DFT results

AgCuF6Ni (No. 146) | r2SCAN+U | mass per unit volume 5.11 g/cm³ | energy relative to competing phases 46 meV atom⁻¹
KS2Y (No. 194) | r2SCAN+rVV10 | magnetic moment 0.0 μB/atom
AgO6Re2 (No. 123) | r2SCAN | computed bandgap 0.0 eV
Zr2CuP (P21/m) | PBEsol | cell volume per atom 17 Å^3/atom
FeLiO4Si (No. 82), transition: Néel | r2SCAN+rVV10 fit to orders, Monte Carlo | Néel temperature from energy mapping 6 K
BPW2 (No. 38), NM calculation | PBE | ΔH_f -0.3 eV per atom
Al3AsO6 (No. 147) | r2SCAN+rVV10 | mass per unit volume 4.03 g/cm³ | energy relative to competing phases 9 meV atom⁻¹ | crystal binding energy relative to isolated atoms 5.98 eV per atom
AcAuSn (No. 216) | HSE06 | computed bandgap 0.0 eV
AlMg2O5Sc (No. 186) | PBE | ΔH_f -3.0 eV per atom
INa2O7V (No. 2) | r2SCAN+U | computed bandgap 2.9 eV
Fe2OS2Sr (No. 59) | r2SCAN+rVV10 | ΔH_f -1.5 eV per atom
AuK3Mn2O4 (No. 123) | r2SCAN | computed bandgap 0.9 eV
BeNNa (No. 129) | r2SCAN | mass per unit volume 2.69 g/cm³ | energy relative to competing phases 83 meV atom⁻¹ | crystal binding energy relative to isolated atoms 3.88 eV per atom
BiCdF6Rb (No. 174) | r2SCAN | magnetic moment 0.0 μB/atom
GaPt2SiU (No. 129) | r2SCAN | ΔH_f -0.8 eV per atom
Mn5CoGa2 (I-42d) | r2SCAN | cell volume per atom 13 Å^3/atom